Computed values

Formula & Space group & Theory & Result \\
\hline
monoclinic NiBa$_{2}$ & C2/m & DFT (r2SCAN) & E$_{form}$ 0.02 eV per atom \\
tetragonal SnMgAg$_{2}$Se$_{4}$ & I$\bar{4}$2m & r2SCAN+rVV10 & total magnetic moment per atom 0.00 μB per atom \\